Within r2SCAN+rVV10, NiAs-type FeS is found to have a magnetic moment per atom of 0.0 μB per atom.
Within hybrid DFT (HSE06), tetragonal C3O6 [#92] is found to have a calculated E_gap of 7.0 eV.